DFT results

MgZnO2 (Pmc21) with Hf on 12.5% of the Zn sites (2.6×10²¹ cm⁻³), ordered alloy, periodic array of neutral dopants, at the undoped r2SCAN lattice, no spin-orbit coupling by HSE06 on r2SCAN geometries (remark: not checked against measurements; the host is distorted throughout the cell) → calculated VBM-referenced mean energy of the in-gap impurity band (IB) 3.22 eV, calculated energy of the in-gap impurity band bottom with respect to the valence band edge 2.62 eV, calculated upper edge of the dopant-induced band in the gap with respect to the valence-band maximum 3.37 eV, occupied fraction of the impurity-derived gap states 100 %, Hf character of the in-gap impurity band 2 %, degree of localisation of the in-gap impurity band on the atoms neighbouring Hf 2 %
Ni$_2$Al$_3$ (P$\bar{3}$m1), migration of the I interstitial, stable configuration: substitutional I on the Al sublattice plus the ejected Al atom by PBEsol on rescaled r2SCAN geometries (remark: not checked against measurements; the lowest interstitial has a host atom off its site, which may take a high barrier to reach; in the undisturbed crystal it would dissolve less, bind to vacancies much more strongly and perhaps move faster; reaching this path from the most stable site may cost more) → E$_m$ along [001] (no ZPE) 1.24 eV, diffusion barrier along [001] with r2SCAN zero-point correction 1.23 eV
iridium oxide (P4$_2$/mnm), Pt atom occupying an O lattice site ($\mathrm{Pt_{O}}$), chemical-potential range limited by precipitation of the pure elements or by vacancies forming spontaneously, without other compounds as competing phases by r2SCAN meta-GGA (remark: not checked against measurements) → dissolution energy of Pt from bulk Pt (Ir-rich) 5.38 eV, dissolution energy of Pt from bulk Pt (O-rich) 6.81 eV
oxygen interstitial (O_i) in amorphous In-Ga oxide with In:Ga = 3:1, E$_F$ at the CBM, referenced to ½O$_2$ by DD-PBE0 (remark: a learned potential made the glass; not checked against measurements, and a related check on crystals missed) → site-to-site standard deviation of the formation energy in charge state 0 0.16 eV
methyl-terminated OSG (SiCOH) with Me/Si ≈ 0.33 (Si$_{30}$C$_{10}$O$_{55}$H$_{30}$ cell), reaction Si-CH3 + CH3OH → Si-OCH3 + CH4 of one molecule with one Si-CH3 bond, pre-reaction complex at one 1.83 Å Si–C bond chosen for a low-energy transition state, attacked Si bonded to 3 O and 1 C, leaving C bonded to 3 H and 1 Si at 108°, 112° and 113° to that bond by r2SCAN+rVV10 (remark: the glass is a bond-switching model) → partial charge of the attacked silicon from Bader analysis 3.15 e, net Bader charge on the departing C -0.75 e, atoms-in-molecules (AIM) net charge of the molecule's oxygen -1.18 e, q$_{Bader}$(transferred H) 0.62 e
O$_2$ on Ge(110) whose top Ge atoms each carry one H, molecular adsorption, coverage 0.74 nm⁻² by RPBE-D3//r2SCAN+rVV10 (remark: not checked against measurements; at best metastable, as a reacted form is lower in r2SCAN+rVV10) → adsorption energy (negative if bound) -0.09 eV
the aqueous cleavage of the Ta-O bond of TaO(OH)2-OTaO(OH)2 (a cluster model of Ta2O5) by HF, 6 further explicit waters, etchant at 1 mol/L, a path on which the metal first binds the new group by r2SCAN-D4/SMD//B3LYP-D4 (remark: this method missed its lab check; includes the metal's uptake of water; the metal may hold too few waters; forms with a further bridge, which can be much lower, were left out) → free energy of the pre-reaction complex with respect to the isolated reactants at 25 °C -107.1 kJ/mol, free energy of TS1 with respect to the isolated reactants at 25 °C (Ta–F formation with 2 H transfers) -78.2 kJ/mol, ΔG of the first intermediate (bond unbroken, new non-aqua ligand on the metal) vs. separated reactants at 25 °C -138.0 kJ/mol, TS2 free energy referenced to the free reactants (H-transfer step, T = 25 °C) -101.1 kJ/mol, second-intermediate free energy referenced to the free reactants (bond not yet broken, entering group other than water bonded to the metal, 25 °C) -114.2 kJ/mol, ΔG‡ for Ta-O bond cleavage via TS3 measured from the separated reactants at 25 °C -76.3 kJ/mol
glassy Si$_4$O$_5$N$_2$, reaction Si-O + HCl → Si-Cl + H-O of one molecule with one Si-O bond, attack at the Si of one SiO3N1 unit, 1.62 Å bond taken as typical, leaving O shared by 2 Si with a bridging angle of 124° by transition-state theory on r2SCAN+rVV10 (remark: not checked against measurements; a learned potential made the glass; may be several orders of magnitude too high; the attacked bond doesn't fully break; no tunnelling or back reaction) → log10(k/s⁻¹) at 25 °C, with the molecule already next to the bond -18.8, lg r at 25 °C (reaction frequency r per bond in s⁻¹, gas uptake equilibrated at 1 bar) -25.2
reaction Ti(cyclo[CCHCHCHCH])(CH3)2(Cp)* → Ti(CH3)2(Cp)* + cyclo[CCHCHCHCH]* on Si/Ti-terminated C54-TiSi2(131) (axes a < b < c) by optB88-vdW//rev-vdW-DF2 (remark: this method puts whole depositions too far uphill; an adsorbate's ring lies on the surface, and has nearly left its metal) → energy change of the surface reaction, each species adsorbed on its own -1.93 eV
gas-phase dissociative electron attachment e⁻ + TiH(iPr)3 → TiH(iPr)2⁻ (rearranged) + iPr by r2SCAN-D4//ωB97X-D3(BJ) (remark: not checked against measurements) → thermochemical threshold at 0 K 1.81 eV
bare GaN(10-10), Si atom (bonded to 3 Cl and Si, and to N of the surface) of intact adsorbed Si2Cl6, coverage 1.01 per nm² by HSE06 ΔSCF on r2SCAN+rVV10 geometries (remark: not checked against measurements; partly dissociated, with a bond stretched by over 18%; at best metastable, as a reacted form is lower) → ΔE$_B$(Si 2p3/2) relative to Si coordinated by 3 Cl and one Si in Si$_2$Cl$_6$ gas -1.44 eV
α-quartz SiO2 (P3221), Al on Si's site next to interstitial H, net spin 1 μB at charge +1 and 0 μB at charge 0 by r2SCAN meta-GGA (remark: one charge would lose its carrier to a band; depends on the cell's size) → configuration-coordinate difference ΔQ between the q = +1 and q = 0 equilibrium geometries 1.14 amu^½ Å, maximum ionic displacement between the +1 and 0 charge states 0.11 Å
Pca2₁ ZrO$_2$ with Mg on 3.12% and Nb on 6.25% of the cation sites, stress-free, Zr$_{29}$Nb$_2$MgO$_{64}$ SQS supercell, one configuration by HSE06 on r2SCAN+rVV10 geometries (remark: not checked against measurements) → calculated bandgap energy (counting any defect levels) 4.64 eV
bare GaSb(110) surface, reaction PH3(g) → PH2* + H* (dissociative adsorption; PH2 goes to the Ga atom and H to the Sb atom) at two bonded surface atoms (bare Ga and bare Sb), 1.58 nm² simulation cell by r2SCAN+rVV10 (remark: not checked against measurements) → precursor-state adsorption energy before reaction (negative = bound) -0.80 eV, product energy referenced to the separated reactants -0.05 eV, reaction energy at the most stable site found, from separated reactants to product -0.42 eV
Pd$_3$Be (Cmcm) by TASK (remark: not checked against measurements) → specific Sharvin conductance, (111) plane 0.678 ×10¹⁵ S/m², mean ballistic G/A, averaged over all planes 0.628 ×10¹⁵ S/m²
amorphous LaAlO3, reaction Al-O + H2 → Al-H + H-O of one molecule with one Al-O bond, at one 1.76 Å bond picked for a low transition state, with the attacked Al bonded to 4 O, and the leaving O to 1 Al and 3 La at angles of 84°, 123° and 131° to the bond, with the molecule beside it, before it reacts by r2SCAN+rVV10 (remark: a learned potential made the glass; other bonds change too) → Al···O separation of the attacked centre and the leaving atom 1.76 Å, distance from the molecule-derived attacking H to the attacked Al site 3.47 Å, H(attacking)–H(transferred) distance 0.75 Å, r(leaving O···transferred H) 4.29 Å